extra hydrogen atom in an interstitial position near the boundary between HfO2 (amorphous) and WS2 (monolayer), at a depth of 4.3 Å in amorphous HfO2 from interface 1, bonded to 1 Hf + 1 O for q = +1 and to 2 Hf for q = -1
functional: HSE06+D3(BJ)
remark: one site in one model; one charge is only metastable; its depth differs with its charge; this method missed its lab check; includes rebonding
total mass-weighted displacement, +1/-1: 9.3 amu^½ Å

the reaction HCOOH* → HCOO* + H* on Ru(0001) precovered with 5.9 O per nm², 1.02 nm² cell
functional: RPBE//rev-vdW-DF2
remark: not checked against measurements
reaction energy with each species adsorbed separately: -0.25 eV

single Zr adatom at a square-microfacet (A-type) step on the Ag(111) surface
functional: transition-state theory on RPBE with r2SCAN+rVV10's prefactor
remark: the same calculation in r2SCAN+rVV10 missed its lab check on barriers; the adatom is metastable, as it's lower once it enters or rearranges the surface; functionals disagree on its spin
step-edge diffusion hop rate per path along the lower side of the step at 25 °C: 3.4e+07 s⁻¹
step-edge diffusion hop rate per path along the lower side of the step at 100 °C: 3.2e+08 s⁻¹
step-edge diffusion hop rate per path along the lower side of the step at 250 °C: 4.2e+09 s⁻¹
step-edge diffusion hop rate per path along the lower side of the step at 400 °C: 1.7e+10 s⁻¹

polar orthorhombic HfO2 (space group Pca2_1) with 3.12% of the cations replaced by Ba and 6.25% by Nb, unstressed, a single quasi-random Hf29Nb2BaO64 supercell, uniform P reversal in which polar and spacer layers trade places
functional: DFT (LDA)
remark: not checked against measurements; the band's highest image may be no saddle; another path to the same state is lower
ferroelectric switching barrier: 114.1 meV per formula unit

amorphous In-Zn oxide (In:Zn = 1:1), Zn atom (bonded to 4 O; 3.62 Å from the defect) at interstitial H (charge -1; as a hydroxyl; nearest metals In at 2.5 Å, In at 2.7 Å, In at 2.8 Å, In at 2.8 Å and In at 3.1 Å)
functional: DFT-r2SCAN
remark: not checked against measurements; a learned potential made the glass; it may ionize in a larger cell; metals trap two of the electrons, and in HSE06 such forms are almost never as stable as charge +1; without the cell's charged background, about 0.2 eV higher per unit of positive charge; with the core hole its sign may differ
ΔE_B(Zn 1s, initial state) with respect to the pristine-film Zn average: 0.18 eV
Zn 1s BE shift (initial state only, same atom, defective minus pristine): -0.03 eV

amorphous indium-gallium oxide (2:1 In:Ga), In atom (bonded to 5 O; 3.89 Å from the defect) at an O vacancy holding one H (charge +1; as H on metal; the missing O was bonded to 1 In and 2 Ga; nearest metals In at 1.6 Å, Ga at 1.9 Å, Ga at 3.2 Å, In at 3.2 Å and Ga at 3.3 Å)
functional: DFT-r2SCAN
remark: such values missed their lab check, which had only other elements; a learned potential made the glass; includes a lasting rearrangement of the glass
C_Q(¹¹⁵In): 136 MHz
EFG asymmetry parameter η: 0.54

HfB2 [P6/mmm], dissolved Ta, Δμ_i ≤ 0 and vacancy E_f ≥ 0 as the only bounds on the rich limits, no limits from other compounds
functional: optB86b-vdW on r2SCAN geometries
remark: the same calculation in r2SCAN missed its lab check; may not be converged with the cell's size; this route is in doubt
Hf-rich equilibrium activation enthalpy of diffusion via V_Hf, with its most stable site as the zero of energy: 11.61 eV
equilibrium activation energy for diffusion by the Hf vacancy mechanism, relative to its most stable site (B-rich limit): 8.48 eV

interphase-boundary diffusion of Sn along coincidence-matched Rh(111)/O-terminated α-quartz SiO2(0001), 13:4 surface unit cells, twist angle 13.9°, in-plane strain in SiO2 of -1.5% and -1.5%
functional: RPBE
remark: the same calculation in r2SCAN missed its lab check; an idealized interface
relative energy of substitutional Sn, referenced to the most stable Sn state there: 0.00 eV
energy of the Sn–vacancy complex on Rh sites above the most stable Sn configuration there: 0.12 eV

amorphous indium-gallium oxide (1:5 In:Ga), O atom (neighbours Ga at 1.83 Å (which has 4 O), Ga at 1.89 Å (4 O), Ga at 2.14 Å (5 O); 1.45 Å from the defect) at an O vacancy (charge +2; the missing O was bonded to 1 In and 2 Ga; nearest metals Ga at 1.7 Å, Ga at 2.3 Å, In at 2.5 Å, Ga at 3.0 Å and Ga at 3.2 Å)
functional: DFT-r2SCAN
remark: not checked against measurements; a learned potential made the glass; without the cell's charged background, about 0.2 eV higher per unit of positive charge; with the core hole its sign may differ
ΔE_B(O 1s, initial state) with respect to the pristine-film O average: 0.14 eV
O 1s BE shift (initial state only, same atom, defective minus pristine): 0.60 eV

P63mc 4H-SiC with 1.56% substitution of Si by S (7.6×10²⁰ cm⁻³), supercell with periodic neutral dopants, hexagonal site, 4 nearest-neighbour C, lattice vectors of the undoped host (r2SCAN), site symmetry m, scalar-relativistic (no SOC)
functional: LAK on r2SCAN geometries
remark: not checked against measurements; another form is close in energy, and other methods may prefer it
calculated mean energy of the S s level in the gap above the valence band edge: 2.93 eV
calculated S s gap-state band bottom, measured from the valence-band maximum: 2.75 eV
calculated top of the in-gap S s band above the valence band maximum: 3.07 eV
occupancy of the S s gap level: 0.0 %
projected weight on S of the S s-orbital gap state: 29 %

θ-Al2O3 [C2/m], vacancy of Al next to interstitial H, charge -1, spin 1/2, on the Al site with 4 O at a mean 1.77 Å, about Cs symmetry, nucleus: Al with 4 O at 1.73 to 1.79 Å, 3.19 Å from the atom with the most spin
functional: DD-PBE0 on HSE06 geometries
atomic spin population (Voronoi partitioning): -0.001 electrons

wurtzite AlN [P63mc], yttrium-for-aluminum substitution next to a zinc-for-aluminum substitution, charge 0, spin 1/2, about Cs symmetry, nucleus: N with 4 Al at 1.85 to 1.91 Å, 2.85 Å from the atom with the most spin, mean of 2 alike
functional: DFT-HSE06
isotropic hyperfine parameter A_iso of ¹⁴N: 0.80 MHz
nitrogen-14 anisotropic hyperfine parameter (A∥ − a)/2: 1.45 MHz
C_Q(¹⁴N): -0.33 MHz
EFG asymmetry parameter η: 0.46
atomic spin population (Voronoi partitioning): 0.023 electrons
PAW-sphere s spin population of the atom: 0.001 electrons

(001)-oriented monoclinic HfO2 on amorphous SiO2, Hf atom (bonded to 6 O at 2.04 to 2.31 Å; 2.0 Å from the defect's centre; 3.9 Å into the monoclinic HfO2 from the interface) at an O vacancy (charge -2; 2.5 Å into the monoclinic HfO2 from the interface) in a stack
functional: r2SCAN ΔSCF on HSE06 geometries
remark: atoms' shifts narrowly missed their lab check; one small model of the interface; the frozen core made Hf's shifts 21% too large in test molecules
Hf 4f core-level shift (CLS) referenced to the mean binding energy within the m-HfO2 in the absence of the defect: -2.28 eV

O-atom transfer CoCl2(g) + N2O(g) → CoOCl2(g) + N2(g)
functional: ωB97M-V//ωB97X-D3(BJ)
remark: this method missed its lab check on transition metals' reaction enthalpies
ΔH_r(T = 298 K): 50.7 kJ/mol
Gibbs free energy of the products relative to the reactants at 100 °C and 1 bar: 43.6 kJ/mol
Gibbs free energy of the products relative to the reactants at 200 °C and 1 bar: 41.3 kJ/mol
Gibbs free energy of the products relative to the reactants at 300 °C and 1 bar: 38.9 kJ/mol
Gibbs free energy of the products relative to the reactants at 400 °C and 1 bar: 36.4 kJ/mol

HfZrO4 [Cmmm], argon interstitial, each chemical potential set to the energy per atom of the pure element
functional: rev-vdW-DF2 with HSE06 band edges
remark: a lower state may be missing; not checked against measurements
defect formation energy at mid-gap: 5.77 eV
defect charge state q (E_F at midgap): 0.00 e

the aqueous reaction HCl + Se(GeH3)(GeH2OH) → SeH(GeH3) + GeH2Cl(OH), undissociated molecules at 1 mol/L in pure water, no explicit solvent
functional: r2SCAN-D4/SMD//B3LYP-D4
remark: checked against only a few measurements
Gibbs free energy of reaction at 25 °C: -23.2 kJ/mol

wurtzite GaN [P63mc], Mn on Ga's site next to Si on Ga's site, charge 0, spin 5/2, about Cs symmetry, nucleus: Mn with 4 N at 2.07 to 2.13 Å, part of the defect and with the most spin
functional: r2SCAN on HSE06 geometries
remark: transition-metal guests' couplings missed their lab check; the orbital term is left out, and may be large
⁵⁵Mn isotropic hyperfine coupling constant: -74.4 MHz
⁵⁵Mn anisotropic hyperfine coupling b (A∥ = a + 2b): -1.04 MHz

lanthanum and tungsten co-doped tetragonal-phase Hf0.5Zr0.5O2 (P42/nmc), at 12.5% and 6.25% of cation sites, respectively, zero pressure, one Hf13Zr13La4W2O64 SQS
functional: DFT-PBEsol
remark: the same calculation in r2SCAN+rVV10 missed its lab check; the tetragonal cell is distorted, and is tetragonal only on average
energy above the polar orthorhombic phase (Pca2_1): -34.4 meV per formula unit

second reaction intermediate of Si-Ge bond breaking in the wet etching of SiGe by aqueous HF2⁻ (cluster model Si(OH)F2-GeH3), 3 further explicit waters, etchant at 1 mol/L, associative path; at this point: adduct
functional: B3LYP-D4/C-PCM
silicon–germanium separation along the bond to the leaving group: 2.452 Å

O interstitial at SiO2/polar Al0.25Ga0.75N interfaces, 2.4 Å into the Al0.25Ga0.75N from interface 2, the N face, (000-1), of Al0.25Ga0.75N against SiO2, bonded to 2 Al + 2 Ga at charge +2, bonded to 2 Al + 1 Ga at charge -2
functional: DFT-HSE06
remark: one site in one model; the defect moves or rebonds away from this site; this method missed its lab check
one third of the trace of the 14N hyperfine tensor A, atom with the most spin, charge state +2: 18.4 MHz

adsorbate-free Al(111), reaction Ti(NMe2)4 → Ti(NMe2)3* + NMe2* (dissociative adsorption), surface supercell of 1.10 nm²
functional: RPBE//r2SCAN+rVV10
remark: r2SCAN+rVV10 missed its lab check on barriers; a higher saddle may lie on the way; a lower path may exist; crowded by its periodic images; the saddle covers only part of the step; the saddle may be that of another motion
activation barrier from the adsorbed state: 0.38 eV
ΔE_TS with reactants at infinite separation as reference: 1.37 eV
activation energy of the reverse reaction: 0.16 eV
overall reaction barrier, maximum energy rise from any state to a subsequent state: 1.37 eV

CF3CO adsorbed on Ir(111) precovered with 5.8 O per nm², 1.03 nm² cell
functional: rev-vdW-DF2
remark: this method missed its lab check on clean surfaces
ΔE_form (ref. H2O(g), CH4(g), HF(g), H2(g)): 3.88 eV
ΔΔE_ads vs. clean surface (positive = weaker binding): 0.24 eV

gaseous BHFCl, name: chlorofluoroborane
functional: binary-encounter-Bethe (BEB) theory on G0W0 levels//ωB97X-D3(BJ)
remark: this method missed its lab check
peak electron-impact total ionization cross section (TICS): 6.21 Å²

GaAl7N8 [Cm], manganese interstitial, alloy with ordered site occupancies
functional: r2SCAN with HSE06 band edges
remark: a lower state may be missing; less sure for a partly filled d or f shell; the host's gap may be too narrow
transition level ε(2+/1+) measured from the VBM: 2.52 eV
transition level ε(2+/1+) measured down from the CBM: 2.71 eV
transition level ε(1+/0) measured from the VBM: 4.02 eV
transition level ε(1+/0) measured down from the CBM: 1.21 eV